DFT results

## La2Zn3Ga5 in P-4m2, no. 115
r2SCAN results
bulk modulus B0: 79 GPa

## B1 magnesium sulfide, Li_Mg
the study of a defect (r2SCAN, against HSE06's band edges, with one trapped carrier's self-interaction removed) results
dopant formation energy ΔEf at EF = E_VBM + Eg/2: -0.43 eV

## TiNi6Zn5 in Cmmm
r2SCAN results
calculated density: 8.50 g/cm³
ΔE vs. competing phases: 16 meV atom⁻¹
atomisation energy per atom: 3.62 eV atom⁻¹
density of states at the Fermi level: 0.37 per eV per atom

## TaNb2Be2 in P4/mbm, no. 127
r2SCAN results
calculated VBM–CBM gap: 0.00 eV

## Y4OSe3 in I4/mmm, no. 139
r2SCAN results
magnetic moment: 0.00 Bohr magnetons per atom

## Ruddlesden-Popper Ba2ZrO4 in I4/mmm, no. 139, Fe_i
r2SCAN results
binding energy of a single interstitial Fe atom: -4.29 eV
volume change on inserting one Fe atom: 13.0 Å3
change in total magnetic moment of the cell on adding one Fe atom: 2 μ_B

## GdBiTe3 in R-3m, no. 166
r2SCAN+rVV10 results
bulk modulus B0: 27 GPa

## Zn2MnPd2O8 in C2/m, no. 12
r2SCAN+U results
formation energy from the elements: -1.21 eV atom⁻¹